Formula	Method	Remark	Result
P63/mmc Mg(0001) on Fm-3m BaTe(100)	r2SCAN+rVV10	this method failed a lab check: work of separation	work per unit area to separate the interface into two free surfaces 0.458 J/m^2
Fm-3m Au(111) on P21/c SrBiO3(011)	r2SCAN+rVV10	this method failed a lab check: work of separation	work per unit area to separate the interface into two free surfaces 0.745 J/m^2
orthorhombic CsO(011) deposited on orthorhombic LaYO3(110)	r2SCAN+rVV10	-	work per unit area to separate the interface into two free surfaces 0.452 J/m^2; shortest film–substrate distance 2.41 Å; dipole-induced potential shift at the interface -1.09 eV
hexagonal Al5C3N(0001) deposited on cubic ThO2(111)	r2SCAN+rVV10	-	work per unit area to separate the interface into two free surfaces 0.815 J/m^2; shortest film–substrate distance 1.94 Å; dipole-induced potential shift at the interface 0.878 eV
monoclinic ZrS3(001) deposited on monoclinic TaON(100)	r2SCAN+rVV10	-	work per unit area to separate the interface into two free surfaces 0.302 J/m^2; shortest film–substrate distance 2.95 Å; dipole-induced potential shift at the interface -0.190 eV
P-4m2 InGaP2(112) [zincblende (110)] on Pm-3m BaSnO3(110), fit 3	r2SCAN+rVV10	-	work per unit area to separate the interface into two free surfaces 1.37 J/m^2; shortest film–substrate distance 1.94 Å; dipole-induced potential shift at the interface 0.989 eV
tetragonal MnIr(110) deposited on monoclinic HfTe3(10-1)	r2SCAN+rVV10	-	work per unit area to separate the interface into two free surfaces 2.49 J/m^2; shortest film–substrate distance 2.64 Å; Φ(MnIr) − Φ(HfTe3) 0.172 eV
C54 RuAl2(001) deposited on tetragonal Cu2WS4(001)	r2SCAN+rVV10	-	work per unit area to separate the interface into two free surfaces 0.828 J/m^2; shortest film–substrate distance 2.38 Å; dipole-induced potential shift at the interface -0.265 eV